4H-silicon carbide [P6$_{3}$mc], N–C defect pair (N$_{C}$–C$_{Si}$), ground-state configuration in each charge state by DFT-HSE06 (remark: not checked against measurements) => lowest principal elastic dipole moment at charge -1 and E$_{F}$ = E$_{v}$ (positive sign: defect expands the lattice) -18.9 eV, middle eigenvalue of the elastic dipole tensor, charge state -1, E$_{F}$ at the valence band maximum (positive for lattice expansion) -16.5 eV, elastic dipole tensor, max. principal value (q = -1, E$_{F}$ at VBM, > 0 for expansion) 4.7 eV
cyclo[CCCHCHCHCH]* to CCHCHCHCHC* over Si-terminated Mo$_{5}$Si$_{3}$(110) by RPBE//rev-vdW-DF2 (remark: not checked against measurements) => ΔE of reaction with adsorbates at infinite separation 0.95 eV
Co(Me-amd)2 + H$_{2}$O$_{2}$ thermal ALD process for Co on Co(0001), doses: 10 Pa for 2 s then 100 Pa for 10 s, with 5 s purges, Me-amd: N,N'-dimethylacetamidinate by a mean-field microkinetic model on r2SCAN+rVV10//rev-vdW-DF2 (worse than guessing on published processes) (remark: this model missed its lab check; the model has no sink for the precursor's carbon, so any that stays limits growth; no sign that the precursor is stable; the precursor may be bound too weakly, as this method favours another spin; saturation is unsure, as dense layers rebuild the surface) => highest temperature of the ALD window, scanned from 50 to 400 °C 400 °C
reaction NiCp(NO)* → Ni(cyclo[CCHCHCHCH])(NO)* + H* on Si-terminated NiSi2(111) precovered with 15.6 Ni per nm², supercell area of 1.15 nm² by optB88-vdW//rev-vdW-DF2 (remark: the same calculation in rev-vdW-DF2 missed its lab check on clean surfaces' barriers; it binds differently on the clean surface) => ΔE$_{TS}$ relative to the clean surface (gas-phase reference for both) -1.30 eV
transition state for Cl diffusion into Si/Ti-terminated Ti$_{5}$Si$_{3}$(0001), 2.1 × 10¹⁴ Cl atoms/cm², between the preferred subsurface site in the top 2.15 Å and the preferred site 2.15–4.3 Å deep by rev-vdW-DF2 => Cl vib. freq. (fixed host, lower of 2 modes ⊥ to path) 403 cm⁻¹, Cl vibrational frequency (higher of two transverse modes, frozen lattice) 406 cm⁻¹
reaction Ru(Me-amd)2(CO)2* → Ru(Me-amd)2(CO)* + CO* on Ru(0001) precovered with 5.0 H per nm², 1.59 nm² cell, Me-amd: N,N'-dimethylacetamidinate by rev-vdW-DF2 (remark: the search may have missed a lower arrangement of the layer) => abs(ν$_{imag}$) at the TS, rigid slab 164 cm⁻¹, q$_{ads}$(TS), net Bader charge -1.02 e, ZPE correction to E$_{a}$,fwd -0.04 eV
TaN (tantalum mononitride) [P$\bar{6}$m2], Ar bound to the N vacancy by RPBE on rescaled r2SCAN geometries (remark: not checked against measurements; the small cell strains the interstitial, raising its energy; a lower, broken-up form of the interstitial isn't counted) => log10 of the vacancy concentration per host atom required to trap 50% of the Ar at 100 °C -94.3, log10 of the vacancy concentration per host atom required to trap 50% of the Ar at 400 °C -52.1, log10 of the vacancy concentration per host atom required to trap 50% of the Ar at 800 °C -32.5
amorphous oxide with a metal composition of In:Ga:Zn = 3:2:1, O atom (bonded to 1 In, 1 Ga and 1 Zn; 3.50 Å from the defect) at an O vacancy (charge +2; the missing O was bonded to 1 In and 2 Ga; nearest metals Ga at 1.9 Å, Ga at 2.1 Å, In at 2.1 Å, In at 3.3 Å and Ga at 3.5 Å) by LAK on r2SCAN geometries (remark: such values missed their lab check; a learned potential made the glass; includes a lasting rearrangement of the glass) => C_Q(¹⁷O) 4.10 MHz
gas-phase dissociative ionization e⁻ + Me2S2 → SMe⁺ (rearranged) + SMe + 2 e⁻, parent molecule: dimethyl disulfide by ωB97M-V//ωB97X-D3(BJ) (remark: not checked against measurements) => minimum energy thermochemically required for the reaction at 0 K 10.59 eV
tetragonal SrTiO$_{3}$(001) (TiO$_{2}$ termination), clean at the outset, carrying 0.8 adsorbed HCl per nm², 1.21 nm² supercell by r2SCAN+rVV10 => vacuum-level shift ΔE$_{vac}$ from the unmodified surface, with the slab-interior potential as reference 0.59 eV
the reaction Ir(C2H4)2(Cp)* → Ir(cyclo[CCHCHCHCH])(C2H4)2* + H* on Ir(211) precovered with 7.7 NH per nm², 1.82 nm² cell by harmonic transition-state theory on rev-vdW-DF2 (remark: this method missed its lab check on clean surfaces' barriers; any barrier to entering the layer is left out; may be too fast, as any rise to the separated fragments isn't counted) => log10 of the unblocked reaction probability per gas-surface encounter at 300 °C (no blocking by the layer) -2.5
m-hafnium dioxide, Si–Lu defect pair (Si$_{Hf}$–Lu$_{Hf}$), in the q = -1 charge state by DFT-r2SCAN => average net Bader charge of 2 oxygen atoms at a distance of 1.3 Å from the defect centre -1.50 e, net atomic charge from Bader analysis for one O atom 2.4 Å from the center of the defect -1.50 e, net atomic charge from Bader analysis for one O atom 2.5 Å from the center of the defect -1.36 e, net atomic charge from Bader analysis for one O atom 2.6 Å from the center of the defect -1.32 e, net atomic charge from Bader analysis for one O atom 2.9 Å from the center of the defect -1.37 e, net atomic charge from Bader analysis for one O atom 3.0 Å from the center of the defect -1.52 e
Ga$_{2}$O$_{3}$ in the amorphous state, O atom (neighbours Ga at 1.82 Å (which has 4 O), Ga at 1.88 Å (5 O), Ga at 1.93 Å (4 O); 2.4 Å from the defect) at an O vacancy holding one H (charge -1; as H on metal; the missing O was bonded to 3 Ga; nearest metals Ga at 1.4 Å, Ga at 1.5 Å, Ga at 2.6 Å, Ga at 2.8 Å and Ga at 3.4 Å) by LAK on r2SCAN geometries (remark: such values missed their lab check; a learned potential made the glass; the structure isn't a minimum in HSE06; metals trap two of the electrons) => C_Q(¹⁷O) 5.46 MHz, electric-field-gradient (EFG) asymmetry η 0.43
In on Al's site near the interface of amorphous Al2O3 on bixbyite In2O3(001), 0.9 Å into the amorphous Al2O3 from interface 1, at a site bonded to 4 O by DFT-HSE06 (remark: one site in one model) => net spin magnetic moment in charge state 0 0.00 μB, closest-neighbor bond length of the In atom, to O, charge state 0 2.001 Å, IAO partial charge on In (charge state 0) 1.27 e
Au atom inserted into amorphous W$_{50}$Si$_{20}$N$_{30}$, largest-void insertion with ionic relaxation, mean of the per-site values by PBEsol on r2SCAN geometries (remark: the same calculation in r2SCAN missed its lab check; a learned potential made the glass; an estimate, as the glass settled further at some sites; single hops understate the barrier to diffusion) => dissolution energy at the saddle point of the lowest-barrier hop, relative to bulk Au 2.89 eV
hydroxylated bixbyite In$_{2}$O$_{3}$(111) (3.4 bridging OH nm⁻²), reaction O-H* + InMe2(dmp) → O-InMe(dmp)* + CH4 (first ligand exchange; dmp = 3-dimethylaminopropyl), 1.78 nm² supercell by r2SCAN+rVV10 => d_In-O (new bond, final state) 2.23 Å